Simulation summary

According to DFT (r2SCAN), an antimony dopant on a tin site (Sb_{Sn}) in tetragonal SnTiO3 (1 in 8) (remark: doubtful) has a net magnetic moment of the simulation cell (spin only) of 1 μ_B.

According to DFT (r2SCAN), the hexagonal Ga2 Mg6 Pt1(10-10) surface (space group No. 189) (20.1 Å film) has a WF of 3.91 eV.

According to HSEsol, the (11-20) surface of LaNiSb (space group P63/mmc) (4.4 Å film) (remark: doubtful: this k-mesh is coarse for a metal) has an IP of 4.18 eV.

At the DFT-PBEsol level, a germanium dopant on an arsenic site (Ge_{As}) (site 1 of 3) in rhombohedral ordered GaP0.125As0.875 (space group No. 146) (1 in 14) shows an a of 9.702 Å, a c lattice constant of 11.97 Å, an average distance from the dopant site to its 4 nearest neighbors of 2.457 Å and a relative change in volume per atom of -0.265 %.

At the r2SCAN+rVV10 level, orthorhombic Cu1 Ga1 Zr1 (space group No. 62) shows a volume of 16.2 Å³ per atom.

At the DFT (LDA) level, monoclinic ordered HgAl0.5Ga1.5Se2 (space group No. 8) shows an electron effective mass m* of 0.28 m₀.

At the DFT-PBEsol level, the (110) surface of Ta4NbW5 (space group P4/mmm) (9.1 Å film) shows a WF of 4.81 eV.

At the RS-DDH level, the neutral oxygen vacancy (V_{O}) (site 1 of 3) in triclinic barium bismuth oxyborate (space group No. 2) (28-atom cell) shows a calculated widest band gap in the vicinity of the Fermi level of 3.157 eV and a calculated occupied-unoccupied gap of 3.157 eV.

At the HSE12s level, the monoclinic Cu6 Pd1 Pt5(001) surface (space group No. 10) (19.5 Å film) shows a WF of 5.23 eV.

At the DFT (r2SCAN) level, a tungsten dopant on a tantalum site (W_{Ta}) in cubic Fe1 Ta3 (space group No. 223) (1 in 24) shows an a of 5.041 Å, an average distance from the dopant site to its 14 nearest neighbors of 2.915 Å and a relative change in volume per atom of -0.374 %.

According to DFT-PBEsol, a cadmium dopant on a tantalum site (Cd_{Ta}) in tetragonal Co1 Ta2 (space group No. 140) (1 in 16) has a substitution energy E_sub of 1.52 eV.

According to SOGGA11-X, neutral antisite magnesium on the cadmium sublattice (Mg_{Cd}) (site 2 of 2) in orthorhombic ordered Mg0.375Cd0.375Zn0.25O (space group No. 38) (32-atom cell) has a calculated widest band gap in the vicinity of the Fermi level of 4.199 eV and a calculated occupied-unoccupied gap of 4.199 eV.

At the BLYP level, the (100) surface of Zr2WGe2 (space group P4/mbm) (6.8 Å film) shows a WF of 3.62 eV.

At the rVV10 level, an antimony dopant on a mercury site (Sb_{Hg}) (site 3 of 3) in triclinic Be1 Hg3 S4 (space group No. 1) (1 in 12) (remark: doubtful: it includes the strain energy of another functional's geometry) shows a substitution energy E_sub of 0.58 eV.

At the PET-MAD-S 1.6 (machine-learned potential) level, LaYAg2 (space group Fm-3m) shows a B0 of 54 GPa.

At the hybrid DFT (HSE06) level, a copper dopant on an indium site (Cu_{In}) in spinel cadmium indium oxide (space group No. 227) (1 in 8) shows a substitution energy E_sub of 3.70 eV.

At the DFT (r2SCAN) level, rhombohedral Cr9 Ta4 (space group No. 166) shows an a of 4.785 Å and a c lattice constant of 26.60 Å.

According to DFT-PBEsol, monoclinic Nb1 Ta8 V5 (space group No. 6) has a mean Nb–neighbor distance (8 nearest neighbors) of 2.770 Å and a mean V–neighbor distance (8 nearest neighbors) of 2.724 Å.

At the hybrid DFT (HSE06) level, Zn substituting for Hg (site 2 of 3) in Ag4Hg3Sn2Se9 (space group P1) (1 in 6) shows a calculated widest band gap in the vicinity of the Fermi level of 0.789 eV and a calculated occupied-unoccupied gap of 0.789 eV.

At the HSE12+SOC level, the monoclinic Br2 Cl1 In1 Sr1(010) surface (space group No. 11) (7.1 Å film) shows an IP of 6.28 eV.

At the BEEF-vdW level, the tetragonal Al4 Ba1 Pt4(100) surface (space group No. 87) (8.7 Å film) (remark: doubtful) shows a DOS within ~0.2 eV of EF of 0.523 states/eV per atom.

At the DFT (r2SCAN) level, a tin dopant on a thallium site (Sn_{Tl}) in cubic O6 Ra2 Ta1 Tl1 (space group No. 225) (1 in 4) shows an a of 8.520 Å, an average distance from the dopant site to its 6 nearest neighbors of 2.145 Å and a relative change in volume per atom of 0.058 %.

According to DD-r2SCANH, a silver dopant on a molybdenum site (Ag_{Mo}) in alpha-molybdic oxide (space group No. 62) (25% Ag) has a calculated widest band gap in the vicinity of the Fermi level of 0.432 eV, a calculated occupied-unoccupied gap of 0.432 eV, a net magnetic moment of the simulation cell (spin only) of 3 μ_B and a largest local magnetic moment (spin contribution) of 0.938 μ_B. Measurements on undoped MoO3 (Pnma) find a band gap of 2.9 eV (crystalline).

At the DFT (LDA) level, a fluorine dopant on an oxygen site (F_{O}) (3-fold site) in grattarolaite (Fe3PO7) (7.14% F) (remark: not the ground state) shows a net magnetic moment of the simulation cell (spin only) of 29 μ_B and a largest local magnetic moment (spin contribution) of 4.136 μ_B.

According to BEEF-vdW, Ba2Ag2Cu2SeS3 (space group Cm) (remark: doubtful: the cell and its end members may not have kept one structure) has a mixing enthalpy with respect to Cmme BaAgCuSe2 and Cmme BaAgCuS2 of 2.153 meV per atom.

At the r2SCAN+SOC level, an aluminum dopant on a tin site (Al_{Sn}) (site 3 of 5) in orthorhombic Ge9 Sn5 (space group No. 44) (1 in 10) shows a DOS within ~0.4 eV of EF of 0.140 states/eV per atom.

At the r2SCAN+SOC level, tetragonal Nb4 O5 (space group No. 137) shows a DOS within ~0.4 eV of EF of 0.298 states/eV per atom.

According to DFT (r2SCAN), Pb substituting for V (site 2 of 2) in Ta2Nb2V3C7 (space group R-3m) (16.7% Pb) has an a of 3.112 Å, a c lattice constant of 54.16 Å, an average distance from the dopant site to its 6 nearest neighbors of 2.668 Å and a relative change in volume per atom of 5.493 %.

At the LDA+SOC level, the tetragonal Co1 Cu2 O2 Se2 Sr2(100) surface (space group No. 139) (3.9 Å film) shows a total magnetic moment per atom of 0.29 μB per atom.

According to DFT (r2SCAN), tetragonal Co3 Ni4 (space group No. 139) has a ΔHf of -0.01 eV atom⁻¹.

At the vdW-DF3-opt1 level, orthorhombic Al1 Co1 Hf1 Ru1 (space group No. 44) shows a volume of 14.1 Å³ per atom.

At the DFT (r2SCAN) level, Cs2GeBr5I (space group I4mm) shows a ΔHf of -1.36 eV atom⁻¹.